{"formula": "molybdenum phosphide", "sg": "P6̄m2, hexagonal", "case": "aluminum diffusing by the vacancy mechanism, substituting for P, as a complex with a vacant P site", "xc": "RPBE on r2SCAN geometries", "remark": "not checked against measurements; activation energies built on it missed their lab check", "barrier to migration parallel to the (001) plane [eV]": 1.82, "upper-bound activation energy for migration in three dimensions [eV]": 4.49, "highest transition-state energy among the impurity hops, referenced to the ground-state impurity–vacancy complex [eV]": 1.24}
{"formula": "TiC", "sg": "Fm-3m", "case": "Pt migration by the interstitial mechanism", "xc": "PBEsol on r2SCAN geometries", "remark": "not checked against measurements", "barrier to long-range 3D migration [eV]": 3.16, "formation energy of the highest transition state for Pt migration, referenced to bulk Pt [eV]": 10.03, "relative energy of the true interstitial configuration, referenced to the most stable configuration with the atom on a host site [eV]": 3.04, "migration barrier for purely interstitial diffusion, without occupying a host lattice site [eV]": 0.47}
{"formula": "ditantalum nitride", "sg": "P3̄1m, trigonal", "case": "aluminum diffusing interstitially", "xc": "optB86b-vdW on r2SCAN geometries", "remark": "not checked against measurements", "barrier to migration parallel to the (001) plane [eV]": 1.55, "barrier to long-range 3D migration [eV]": 2.24, "formation energy of the highest transition state for Al migration, referenced to bulk Al [eV]": 7.57, "relative energy of the true interstitial configuration, referenced to the most stable configuration with the atom on a host site [eV]": 0.14, "migration barrier for purely interstitial diffusion, without occupying a host lattice site [eV]": 1.40}
{"formula": "nickel monosilicide", "sg": "Pnma, orthorhombic", "case": "copper diffusing by the vacancy mechanism, Si sublattice, paired with V_Si, lattice parameters b < a < c", "xc": "optB86b-vdW on r2SCAN geometries", "remark": "not checked against measurements; activation energies built on it missed their lab check", "migration energy along [010] [eV]": 1.10, "upper-bound activation energy for migration in three dimensions [eV]": 1.51, "highest transition-state energy among the impurity hops, referenced to the ground-state impurity–vacancy complex [eV]": 0.58}
{"formula": "A-lanthanum oxide", "case": "nitrogen diffusing interstitially, path: the lowest for long-range travel within one plane, charge -3", "xc": "hybrid DFT (HSE06)", "remark": "not checked against measurements", "diffusion energy barrier [eV]": 1.09, "ΔVm (> 0 if the migration barrier rises under compression) [Å^3]": 20.0, "strain derivative of the migration barrier for biaxial strain in the (001) plane (tensile positive) [meV/%]": 65, "min. dE_m/dε over orientations (uniaxial stress ∥ [100], tensile ε > 0) [meV/%]": -48, "upper limit over orientations of the slope of hopping barrier versus tensile strain, uniaxial loading along [100] [meV/%]": 59}
{"formula": "silicon monovacancy on the mixed osmium–silicon termination of CsCl-type OsSi(110)", "case": "bulk-terminated surface", "xc": "DFT (r2SCAN)", "remark": "this method missed its lab check on pure metals' adatoms; this ideal face wouldn't be stable in equilibrium; uses lower magnetic states in which it wasn't relaxed", "migration barrier along [001] [eV]": 0.43, "diffusion activation energy parallel to [001], including the defect formation energy, for the stoichiometric crystal at 300 °C [eV]": 3.19, "migration barrier perpendicular to [001] [eV]": 1.55, "total activation energy of diffusion (E_form + E_mig), direction perpendicular to [001], stoichiometric crystal at 300 °C [eV]": 4.31}
{"formula": "ditungsten carbide", "sg": "P3̄1m, trigonal", "case": "molybdenum diffusing interstitially", "xc": "RPBE on r2SCAN geometries", "remark": "not checked against measurements", "barrier to migration parallel to the (001) plane [eV]": 0.83, "barrier to long-range 3D migration [eV]": 1.13, "formation energy of the highest transition state for Mo migration, referenced to bulk Mo [eV]": 6.61}
{"formula": "diffusion of the Ni self-interstitial along the metastable form of the coincidence interface of NiAl(110) with N-terminated wurtzite AlN(000-1)", "case": "periodic interface cell with 8:11 surface cells, 12.4° between the lattices, AlN strain 3.7% × -2.7%", "xc": "DFT (r2SCAN)", "remark": "this method missed its lab check; an idealized interface; the defect's lowest form includes an antisite, and might come apart; a path might leave an antisite behind; may depend on the cell's width; the clean interface may be only metastable", "migration barrier along [001] [eV]": 2.22, "lowest-direction migration energy relative to bulk [eV]": 0.61, "migration barrier in the easiest direction minus the bulk's, plus the segregation energy [eV]": -3.11}
{"formula": "wurtzite GaN", "sg": "P63mc", "case": "Ni migration by the interstitial mechanism, path: the lowest for long-range travel within one plane, charge 0", "xc": "DFT (PBEsol)", "remark": "not checked against measurements", "diffusion energy barrier [eV]": 0.90, "ΔVm (> 0 if the migration barrier rises under compression) [Å^3]": 0.8, "strain derivative of the migration barrier for biaxial strain in the (001) plane (tensile positive) [meV/%]": 30, "min. dE_m/dε over orientations (uniaxial stress ∥ [100], tensile ε > 0) [meV/%]": -13, "upper limit over orientations of the slope of hopping barrier versus tensile strain, uniaxial loading along [100] [meV/%]": 23}
{"formula": "the Ru adatom on hcp Ru(10-11)", "case": "in a larger cell of 144 sites, ideal cut, lowest-energy termination", "xc": "DFT (PBEsol)", "remark": "the same calculation in r2SCAN missed its lab check", "migration barrier along [010] [eV]": 1.10, "migration barrier perpendicular to [010] [eV]": 1.11}
{"formula": "single tungsten adatom on the (211) surface of body-centered cubic tungsten", "case": "bigger slab supercell, 165 atomic sites, without reconstruction", "xc": "RPBE", "remark": "the same calculation in r2SCAN missed its lab check", "migration barrier along [1̄11] [eV]": 0.83, "migration barrier perpendicular to [1̄11] [eV]": 1.75}
{"formula": "diffusion of the Ti self-interstitial in bulk C54 TiSi2", "xc": "DFT (PBEsol)", "remark": "the same calculation in r2SCAN missed its lab check; a path might leave an antisite behind", "energy barrier for migration [eV]": 1.09}